Simulation summary

optB88-vdW//rev-vdW-DF2 predicts that dissociation of adsorbed cyclo[C(CH3)(O)CHCHCHCH] into cyclo[C(CH3)(O)CHCCHCH]* and H* on Rh(100) (remark: not checked against measurements) has a ΔE_r (each adsorbed species calculated separately) of 0.54 eV.

r²SCAN+rVV10//rev-vdW-DF2 gives the dissociation of adsorbed Al(CH3)3 into adsorbed Al(CH3)2 and CH3 on Al-terminated RuAl(100) with 14.9 preadsorbed F atoms per nm² (1.07 nm² cell) (remark: this method puts whole depositions too far uphill; the surface itself rearranges) a ΔE_r (each adsorbed species calculated separately) of -0.77 eV.

optB88-vdW//rev-vdW-DF2 predicts that the reaction HfCp2(NH)* → HfCp(NH)* + (Cp)* on Hf/N-terminated HfN(100) (remark: this method puts whole depositions too far uphill; an adsorbate's ring lies on the surface, and has nearly left its metal) has a ΔE_r (each adsorbed species calculated separately) of -0.27 eV.

r²SCAN+rVV10//rev-vdW-DF2 gives the reaction Ni(EtCp)2* → Ni(EtCp)* + (EtCp)* on Al-terminated Ni2Al3(10-11) (remark: this method puts whole depositions too far uphill) a ΔE_r (each adsorbed species calculated separately) of -3.41 eV.

rev-vdW-DF2 predicts that the reaction Ti(N(CH3)2)CpN* → Ti(N(CH3)2)(Cp)* + N* on N/Ti-terminated TiN(100) (remark: this method puts whole depositions too far uphill) has a ΔE_r (each adsorbed species calculated separately) of 2.50 eV.

r²SCAN+rVV10 gives the etch step *NH + HBr(g) → Br (held as an anion, near the surface but with no covalent bond to it) + *NH-H (HBr splitting its H-Br bond) on NH2- and H-covered (10-10) face of GaN (one NH2 on each topmost gallium, one H on each topmost nitrogen) (0.99 nm² cell) (remark: not checked against measurements) an energy of reaction (infinitely separated reactants to product) of 0.53 eV.

HSE06-D3(BJ)//r²SCAN+rVV10 gives the reaction SiH2Cl* → SiH2* + Cl* (decomposition of an adsorbed fragment; the group's Cl moves to a surface Si atom that is three or more bonds from its site, and its Si atom bonds to a surface Si atom that is two bonds from its site) at the two atoms of one dimer (Si-SiH2Cl and Ge-Cl) on otherwise uncovered silicon (001) surface with 2×1 periodicity (2.36 nm² cell) (remark: not checked against measurements; a state with two lone dangling bonds may have a lower, spin-polarized form; the reference surface relaxed to a lower form) a reaction energy of -0.47 eV.

rev-vdW-DF2 predicts that the reaction Mo(PF3)5* → Mo(PF3)4* + PF3* on Si-terminated Mo5Si3(110) (remark: this method puts whole depositions too far uphill) has a ΔE_r (each adsorbed species calculated separately) of -1.25 eV.

RPBE//rev-vdW-DF2 gives the dissociation of adsorbed CF3C(O)O into adsorbed CF2C(O)O and F on F-precovered Ir(111) (7.8 F atoms per nm²) (1.03 nm² cell) (remark: not checked against measurements) a ΔE_r (each adsorbed species calculated separately) of 1.41 eV.

r²SCAN+rVV10//rev-vdW-DF2 gives the reaction AlH(N(CH3)3)* → AlH* + N(CH3)3* on Al/Cu-terminated η2-CuAl(001) (axes b < c < a) (remark: this method puts whole depositions too far uphill) a ΔE_r (each adsorbed species calculated separately) of -0.07 eV.

rev-vdW-DF2 predicts that SiCl4* → SiCl3* + Cl* on the Ni-terminated δ-Ni2Si(100) surface (b < a < c setting) with 13.4 Si/nm² preadsorbed (1.05 nm² cell) (remark: not checked against measurements; the surface itself rearranges) has a ΔE_r (each adsorbed species calculated separately) of -1.53 eV.

rev-vdW-DF2 predicts that the reaction CH3F* → CH3* + F* on Al-terminated NiAl(100) (remark: not checked against measurements) has a ΔE_r (each adsorbed species calculated separately) of -3.10 eV.

optB88-vdW//rev-vdW-DF2 gives the reaction HCl* → Cl* + H* on Si-terminated MnP-type RhSi(011) (axes b < a < c) precovered with 8.8 Cl per nm² (1.58 nm² cell) (remark: not checked against measurements) a ΔE_r (each adsorbed species calculated separately) of -0.53 eV.

rev-vdW-DF2 gives the decomposition of CH3CH2OH* to CH3CHOH* + H* on the (110) surface of molybdenum precovered with ethylbenzene at 1.7 molecules per square nanometer (1.75 nm² cell, PhEt: ethylbenzene) (remark: not checked against measurements; the search may have missed a lower arrangement of the layer) a ΔE_r (each adsorbed species calculated separately) of -0.43 eV.

RPBE//rev-vdW-DF2 predicts that the dissociation of adsorbed CH3CH2OH into adsorbed CH2CH2OH and H on O-precovered Ru(0001) (9.8 O atoms per nm²) (1.02 nm² cell) (remark: not checked against measurements) has a ΔE_r (each adsorbed species calculated separately) of 1.05 eV.

PBE0-D3(BJ) on r²SCAN+rVV10 geometries gives the reaction Se-Se + H2O → Se-OH + H-Se of one molecule with one Se-Se bond in amorphous phase of As2Se3 (at one 2.46 Å bond picked for a low transition state, with the attacked Se bonded to 1 As and 1 Se, and the leaving Se to 1 As and 1 Se at an angle of 80° to the bond) (remark: the same calculation in r2SCAN+rVV10 missed its lab check on reaction energies; a learned potential made the glass) an E(product) − E(empty glass) − E(free molecule) of 1.07 eV.

rev-vdW-DF2 predicts that the reaction SiClI2* → SiClI* + I* on Ni/Si-terminated NiSi(010) (axes b < a < c) (remark: not checked against measurements) has a ΔE_r (each adsorbed species calculated separately) of -0.91 eV.

HSE06-D3(BJ)//r²SCAN+rVV10 gives the ligand transfer Cl* + Zn(C2H5)2 → C2H5* + ZnCl(C2H5), which hands C2H5 to a top Hf atom (originally bonded to 4 O and 3 Cl) on Cl-terminated m-HfO2(-111) (9.2 Cl nm⁻²) (1.31 nm² cell) (remark: not checked against measurements; a far lower form of the product probably exists; includes the strain of a crowded layer; the product has a lower form) an overall reaction energy, separated reactants to separated products of 0.87 eV.

r²SCAN+rVV10 predicts that the ligand transfer F* + MoO2Cl2 → Cl* + MoO2FCl, which hands Cl to a top La atom (originally bonded to 9 F) on (0001) LaF3 surface (1.33 nm² cell) (remark: not checked against measurements; other bonds change too) has an overall reaction energy, separated reactants to separated products of -0.07 eV, a ΔE_rxn (separated reactants → adsorbed products, before desorption) of -1.40 eV and an E_des of the gaseous product of 1.33 eV.

r²SCAN on r²SCAN+rVV10 geometries predicts that the reaction Al-O + HCl → Al-Cl + H-O of one molecule with one Al-O bond in amorphous phase of Zr2Al2O7 (at one 1.81 Å bond picked as typical, with the attacked Al bonded to 5 O, and the leaving O to 1 Al and 2 Zr at angles of 101° and 125° to the bond) (remark: the same calculation in r2SCAN+rVV10 missed its lab check on reaction energies; a learned potential made the glass; other bonds change too; the search is unsure in glasses with a metal; the molecule falls apart with no barrier; the attacked bond doesn't fully break) has an E(product) − E(empty glass) − E(free molecule) of 2.00 eV.

HSE06-D3(BJ)//r²SCAN+rVV10 with a ωB97M-V cluster correction gives the etch step (*Ge)GeBr3 + F(g) → *Ge• + GeBr3F(g) (F• breaking the last Ge-Ge back bond; once the site has reacted with 2 Br2) on Ge(100)-(2×1) slab fully Br-capped at the dimers, one Br per dimer atom (1.28 nm² cell) (remark: not checked against measurements; includes the strain of a crowded layer; other bonds change too) an overall reaction energy, separated reactants to separated products of -5.05 eV, a ΔE_rxn (separated reactants → adsorbed products, before desorption) of -5.58 eV and an E_des of the gaseous product of 0.53 eV.

HSE06-D3(BJ)//r²SCAN+rVV10 predicts that the etch step *PH2 + *PH → *P + PH3(g) (PH3 forming from PH2 and a neighbouring PH; once the site has reacted with 3 HCl) on pristine InP(110) surface (1.47 nm² cell) (remark: not checked against measurements; the initial surface may have a lower form; the reference surface relaxed to a lower form) has an energy change of reaction through to fully separated products of 1.52 eV and a reaction energy excluding product desorption of 0.18 eV.

RPBE//rev-vdW-DF2 predicts that the reaction Si3H8* → SiH3SiH2* + SiH3* on Si-terminated CoSi2(111) precovered with 2.7 Me-amd per nm² (1.49 nm² cell, Me-amd: N,N'-dimethylacetamidinate) (remark: not checked against measurements; the layer rearranges into a higher form than its reference, and a lower one may exist; the layer has a lower arrangement that the search missed) has a ΔE_r (each adsorbed species calculated separately) of -0.35 eV.

HSE06-D3(BJ)//r²SCAN+rVV10 with a ωB97M-V cluster correction gives the etch step (*N)2SiF2 + HF(g) + HF(g) → (*N)SiF3 + *NH + HF(g) (HF breaking the Si-N back bond, with a second HF as the proton's relay; once the site has reacted with 1 HF) on a-Si3N4 with 4.3 NH2/nm² and 4.3 NH/nm² (at the Si that starts bonded to F at 1.59, F at 1.61, N at 1.73 and N at 1.75 Å, whose 1.73 Å bond breaks, 1.16 nm² cell) (remark: not checked against measurements; its edge-sharing tetrahedra may be unusually reactive; one patch of a glass that a learned potential made; one site of one small amorphous model; the surface is metastable, as it has a lower form) an overall reaction energy (isolated reactants to isolated products) of -0.17 eV and a ΔE (separated reactants → adsorbed products) of -0.90 eV.

r²SCAN+rVV10//rev-vdW-DF2 predicts that the reaction SiH3Cl* → SiH3* + Cl* on Si-terminated PtSi(011) (axes b < a < c) precovered with 3.8 CH2CHCH2 per nm² (1.58 nm² cell) (remark: not checked against measurements) has a ΔE_r (each adsorbed species calculated separately) of -0.72 eV.

HSE06-D3(BJ)//r²SCAN+rVV10 gives the reaction H* + H* → H2(g) (recombinative desorption) at two bonded surface atoms (In-H and N-H) on otherwise clean InN(10-10) (1.61 nm² cell) (remark: not checked against measurements) a net reaction energy to the desorbed, separated products of 2.11 eV, a surface reaction energy excluding product desorption of 1.93 eV and a product desorption energy of 0.17 eV.

RPBE//r²SCAN+rVV10 gives the ligand transfer O* + BF3 → O-BF2* + F*, which hands F to a top Sn atom (originally bonded to 5 O) on bare r-SnO2(110) (r = rutile) (1.29 nm² cell) (remark: not checked against measurements; sensitive to the slab's thickness) a best-site reaction energy, ΔE_r, with the separated reactants as the zero of energy of -0.73 eV.

RPBE//rev-vdW-DF2 predicts that the elementary step Ti(CH3)Cl3* + AlH3* → Ti(CH3)Cl2* + AlH3Cl* on Al-terminated Al3Ti(110) (remark: this method puts whole depositions too far uphill) has a ΔE_r (each adsorbed species calculated separately) of 0.14 eV.

r²SCAN+rVV10 gives the reaction Se-Se + CH3OH → Se-OCH3 + H-Se of one molecule with one Se-Se bond in amorphous GeSe2 (at one 2.36 Å bond picked for a low transition state, with the attacked Se bonded to 1 Ge and 1 Se, and the leaving Se to 1 Se and 1 Ge at an angle of 101° to the bond) (remark: this method missed its lab check on reaction energies; a learned potential made the glass) an E(product) − E(empty glass) − E(free molecule) of 1.01 eV.

rev-vdW-DF2//r²SCAN+rVV10 predicts that the etch step *AlF2 + HF(g) → *AlF2-F + H (on 1 O), where F is shared with Al (HF splitting its H-F bond; once the site has reacted with 2 HF) on clean (0001)-oriented α-Al2O3 slab (1.37 nm² cell) (remark: not checked against measurements) has a product energy with respect to the separated reactants of -3.19 eV.

r²SCAN+rVV10//rev-vdW-DF2 predicts that the splitting of adsorbed Ta(CH3O)(NH3) into adsorbed Ta(CH3O)(NH2) and one hydrogen adatom on the nitrogen-terminated (10-11) plane of epsilon-phase TaN (remark: this method puts whole depositions too far uphill) has a ΔE_r (each adsorbed species calculated separately) of -1.64 eV.

ωB97M-V//r²SCAN+rVV10 with a CCSD(T) cluster correction gives the reaction O-H* + O-Sb(OEt)2* → (O)2Sb(OEt)* + EtOH (later ligand exchange; following O-H* + Sb(OEt)3 → O-Sb(OEt)2* + EtOH; the grafted Sb is bonded to one O of the surface) on non-crystalline SiO2 with 4.1 surface OH per nm² (1.45 nm² cell) (remark: not checked against measurements; one patch of a glass that a learned potential made) a net reaction energy to the desorbed, separated products of 0.81 eV, a surface reaction energy excluding product desorption of 0.70 eV and a product desorption energy of 0.11 eV.